Simulation summary

compound & space group & case & functional & result \\
\hline
HfAg & P4/nmm & - & rev-vdW-DF2 & mean atomic volume 19.4 A^3/atom \\
K$_{2}$Na$_{2}$ThO$_{4}$ (potassium sodium thorium oxide) & No. 12 & Rb-for-K substitution, site fraction 1/6 & HSE06 hybrid DFT & theoretical largest gap near E$_{F}$ 3.318 eV; theoretical energy gap between occupied and unoccupied states 3.318 eV \\